DFT results

Q: What does optB86b-vdW give for hydrogen incorporated on the oxygen sublattice (5-fold site) in barium tantalum oxide Ba4Ta2O9 (P63/m) (1 out of 18)?
A: The calculated widest gap near the Fermi level is 3.106 eV and the calculated gap between filled and empty levels is 0.117 eV.

Task: estimate the SCAN+rVV10 result for arsenic incorporated on the selenium sublattice in Bi2S2Se (Immm) (doped with 20% arsenic) (remark: doubtful: the cells may differ in a second way, such as a distortion that only some of them made, so their differences needn't come from the stated change).
Answer: calculated widest gap near the Fermi level 0.467 eV and calculated gap between filled and empty levels 0.467 eV